DFT results

MnZn13 (C2/m), (010) facet; DFT (r2SCAN) (remark: perhaps lowered by a distortion); specific surface energy: 0.97 J/m2
Si24TeSe47 (P1), (1-10) surface; r2SCAN+rVV10; specific surface energy: 0.12 J/m2
CaPdPb (Pnma), (100) facet; r2SCAN+rVV10; specific surface energy: 1.06 J/m2
MnCoGe (P6_3mc), (11-20) facet; DFT (r2SCAN) (remark: perhaps lowered by a distortion); specific surface energy: 1.57 J/m2
ordered InSb0.5As0.5 (P-4m2), (001) facet; DFT (r2SCAN); specific surface energy: 0.59 J/m2
Sc3ZrO6 (Ia-3), (111) facet; r2SCAN+rVV10; specific surface energy: 1.13 J/m2
Tl2PbZrS4 (C2/c), (100) facet; DFT (r2SCAN); specific surface energy: 0.18 J/m2
La2Rh2In (C2/c), (101) facet; DFT (r2SCAN); specific surface energy: 0.90 J/m2